{"compound": "KNaTiF6", "space_group": "P312", "system": "(10-10) biaxial strain, ε = +3%", "method": "MS1", "calculated band-gap energy [eV]": 5.70}
{"compound": "MgLuCu2", "space_group": "Fm-3m", "method": "SevenNet-l3i5 (machine-learned potential)", "formation energy per atom [eV atom⁻¹]": -0.24}